DFT results

formula; symmetry; system; functional; remark; result
monoclinic Ba4Sc2Hf2O11; No. 5; point defect He_i; DFT-r2SCAN; -; "He–host binding energy for a single guest atom -0.30 eV; volume change on inserting one He atom 1.2 Å^3; change in total magnetic moment of the cell on adding one He atom 0.00 μB"
tetragonal Sc4TiN4; No. 87; point defect He_i; DFT-r2SCAN; -; "He–host binding energy for a single guest atom -2.60 eV; volume change on inserting one He atom 4.1 Å^3; change in total magnetic moment of the cell on adding one He atom 0.30 μB"
tetragonal GaAsO4; No. 82; point defect He_i; DFT-r2SCAN; -; "He–host binding energy for a single guest atom -0.18 eV; volume change on inserting one He atom 8.1 Å^3; change in total magnetic moment of the cell on adding one He atom 0.00 μB"
monoclinic Na2Zr7N10; No. 11; point defect He_i; DFT-r2SCAN; -; "He–host binding energy for a single guest atom -0.63 eV; volume change on inserting one He atom 1.7 Å^3; change in total magnetic moment of the cell on adding one He atom 0.00 μB"
rhombohedral ScSnO2; No. 166; point defect He_i; DFT-r2SCAN; -; "He–host binding energy for a single guest atom -1.61 eV; volume change on inserting one He atom 6.9 Å^3; change in total magnetic moment of the cell on adding one He atom 0.00 μB"
NaZr2N3; P-3m1; interstitial He; DFT-r2SCAN; -; "He–host binding energy for a single guest atom -1.20 eV; volume change on inserting one He atom 5.9 Å^3; change in total magnetic moment of the cell on adding one He atom 0.00 μB"
Ba2Zr7O16; P63/m; interstitial He; DFT-r2SCAN; in a cell of 50 atoms; "He–host binding energy for a single guest atom -0.89 eV; volume change on inserting one He atom 2.4 Å^3"
orthorhombic CaLu2Rh2GeSi2; No. 63; point defect He_i; DFT-r2SCAN; -; "He–host binding energy for a single guest atom -1.11 eV; volume change on inserting one He atom 3.1 Å^3; change in total magnetic moment of the cell on adding one He atom 0.00 μB"
monoclinic Nb6AsSeS6; No. 6; point defect He_i; DFT-r2SCAN; -; "He–host binding energy for a single guest atom -0.02 eV; volume change on inserting one He atom 0.5 Å^3; change in total magnetic moment of the cell on adding one He atom 0.00 μB"
tetragonal YbRh2Ge2; No. 129; point defect He_i; DFT-PBEsol; -; "He–host binding energy for a single guest atom -1.97 eV; volume change on inserting one He atom 4.8 Å^3; change in total magnetic moment of the cell on adding one He atom 0.00 μB"
Sc2N; I4/m; interstitial He; DFT-r2SCAN; -; "He–host binding energy for a single guest atom -0.67 eV; volume change on inserting one He atom 3.5 Å^3; change in total magnetic moment of the cell on adding one He atom 0.01 μB"
tetragonal ScTc4As2; No. 136; point defect He_i; DFT-r2SCAN; in a cell of 28 atoms; "He–host binding energy for a single guest atom -2.36 eV; volume change on inserting one He atom 5.8 Å^3"
hexagonal Ti2TaZnC2; No. 194; point defect He_i; DFT-r2SCAN; -; "He–host binding energy for a single guest atom -1.15 eV; volume change on inserting one He atom 5.7 Å^3; change in total magnetic moment of the cell on adding one He atom 0.00 μB"